At the HSE06 level, a gallium dangling bond bonded to three N with Ge substituted for the gallium atom, near the interface of Si₃N₄ on the polar faces of GaN (0.6 Å into the GaN from interface 1, the Ga face, (0001), of GaN against Si3N4) (remark: one site in one model; a hybrid's energy for a metal is a doubtful reference; not checked against measurements) shows a passivation reaction energy (negative if exothermic) exchanging atoms with Ge and α-Ga (Fermi level at mid-gap of GaN) of 1.03 eV.